{"compound": "monoclinic HfO2", "system": "W-vacancy pair (W(Hf)–V(O)), O site with 3 Hf at avg. 2.08 Å, spin moment 2 μB for charge +2 and 1 μB for charge +1, metastable state at charges +2 and +1", "method": "DFT (r2SCAN)", "remark": "this method missed its lab check", "ε(+2/+1) − Ev [eV]": 2.61, "Ec − ε(+2/+1) [eV]": 1.98}